DFT results

We ran r²SCAN on Ni incorporated on the Ti sublattice (NiTi) in titanium disilicide in P3212, trigonal (1 in 9) and found that its substitutional energy is 1.98 eV.
When Sb incorporated on the Se sublattice (SbSe) in Cu3AsSe4 in I-42m, tetragonal (1 in 16) is calculated with r2SCAN+SOC (remark: doubtful: it includes the strain energy of another functional's geometry), the substitutional energy is 0.87 eV.
We ran GGA-PBEsol on Cd incorporated on the Al sublattice (CdAl) (next to 6 Al, 6 Cu and 2 Ni) in Ir2NiCu2Al5 in Amm2, orthorhombic (1 in 20) and found that its substitutional energy is 0.71 eV.
We ran GGA-PBEsol on As substituting for Te (next to 2 Bi, 3 K and 1 Sc) in K2ScBiTe4 in P2/m (1 in 16) and found that its substitutional energy is 1.55 eV.
We ran HSE on Fe incorporated on the Au sublattice (FeAu) in A15 Ta3Au (1 in 8) and found that its substitutional energy is 1.11 eV.
We ran vdW-DF2 on H incorporated on the F sublattice (HF) (site 1 of 3) in sodium hexafluoroscandate in P21/c, monoclinic (1 in 24) (remark: doubtful: it includes the strain energy of another functional's geometry) and found that its substitutional energy is 5.29 eV.
When Al incorporated on the Ge sublattice (AlGe) in BaAu3Ge in C2/m, monoclinic (1 in 6) is calculated with GGA-PBEsol, the substitutional energy is -0.35 eV.
We ran r2SCAN+rVV10 on P substituting for S (site 2 of 2) in Mo4S2SeTe5 in P3m1 (1 in 6) and found that its substitutional energy is 1.27 eV.
When Se substituting for N (next to 2 Hf, 2 Nb and 2 Ti) in HfTi2NbN4 in Cmmm (1 in 16) is calculated with r²SCAN (remark: doubtful: two programs disagree under PBEsol), the substitutional energy is 4.64 eV.
When Pt substituting for Ta (site 2 of 2) in TaSe3 in P21/m (1 in 8) is calculated with rVV10, the substitutional energy is 2.77 eV.
When Zn substituting for Ni (site 1 of 2) in Hf3Co2Ni4Si6 in C2/m (1 in 12) is calculated with PET-OMat-S (machine-learned potential), the substitutional energy is 1.35 eV.
We ran GGA-PBEsol on Mn substituting for Ge in Cr3Ge in Pm-3n (1 in 8) and found that its substitutional energy is 1.07 eV.
We ran PET-OMAD-S (machine-learned potential) on Cd substituting for In in Mg4Ag3In in P4/mmm (1 in 4) and found that its substitutional energy is -0.10 eV.
We ran MACE-MPA-0 (machine-learned potential) on Sn incorporated on the Al sublattice (SnAl) (14-fold site) in Ti2Co4Al3 in P-3m1, trigonal (1 in 12) and found that its substitutional energy is 1.34 eV.
We ran vdW-DF2 on Ga incorporated on the Ge sublattice (GaGe) in CaNiGe in P4/nmm, tetragonal (1 in 8) and found that its substitutional energy is 0.14 eV.
When Ta substituting for Ti (14-fold site) in Ti3Ru in P4/mmm (1 in 24) is calculated with MS1 (remark: doubtful: it includes the strain energy of another functional's geometry), the substitutional energy is -0.03 eV.
We ran DFT-LDA on Co incorporated on the Sc sublattice (CoSc) (site 2 of 2) in scandium sesquisulfide in Fddd, orthorhombic (1 in 16) (remark: doubtful: it includes the strain energy of another functional's geometry) and found that its substitutional energy is 5.69 eV.
We ran HSE on Ba substituting for Ca in cubic antiperovskite Ca3GeO in Pm-3m (1 in 21) (remark: doubtful: it includes the strain energy of another functional's geometry) and found that its substitutional energy is 0.96 eV.
When Ta incorporated on the Hf sublattice (TaHf) (site 1 of 2) in Hf3ZrC4 in P4/mmm, tetragonal (1 in 12) is calculated with r²SCAN, the substitutional energy is 0.39 eV.
We ran MACE-MPA-0 (machine-learned potential) on Au substituting for Cu (site 1 of 2) in PdNi4Cu3 in P2/c (1 in 12) and found that its substitutional energy is 0.30 eV.
We ran PET-OMat-S (machine-learned potential) on Au substituting for Ni (site 1 of 5) in CrFeNi14 in P4/mmm (1 in 28) and found that its substitutional energy is 0.44 eV.
When Al incorporated on the Pb sublattice (AlPb) (site 2 of 2) in Pb4CdTe5 in C2/m, monoclinic (1 in 12) is calculated with GGA-PBEsol, the substitutional energy is 0.55 eV.
When Ge incorporated on the Sc sublattice (GeSc) in B1 scandium monosulfide (1 in 16) is calculated with HSE, the substitutional energy is 4.28 eV.
When Cl substituting for O (site 2 of 2) in ReO2F3 in P21/c (1 in 16) is calculated with r2SCAN+rVV10, the substitutional energy is 1.47 eV.